Simulation summary

With r2SCAN+rVV10, we obtain for a Ta monomer on W(110) (adsorption only, no surface reaction) (remark: this method missed its lab check) an atomic binding energy to the surface, referenced to the atom in vacuum (positive if bound) of 7.39 eV.
With RPBE, we obtain for an isolated Al adatom on the clean, W-terminated WC(0001) surface (adsorption only, no surface reaction) (remark: the same calculation in r2SCAN+rVV10 missed its lab check) an atomic binding energy to the surface, referenced to the atom in vacuum (positive if bound) of 2.78 eV.
With RPBE, we obtain for an Au monomer on Ti(0001) (adsorption only, no surface reaction) (remark: the same calculation in r2SCAN+rVV10 missed its lab check; the slab's magnetism may be an artefact) an atomic binding energy to the surface, referenced to the atom in vacuum (positive if bound) of 3.64 eV.
Calculations on an isolated Au adatom on the clean, Ti-terminated TiN(111) surface (adsorption only, no surface reaction) with DFT-PBEsol (remark: the same calculation in r2SCAN+rVV10 missed its lab check; the program warned about an electronic state; the slab's magnetism may be an artefact) yield an atomic binding energy to the surface, referenced to the atom in vacuum (positive if bound) of 4.52 eV.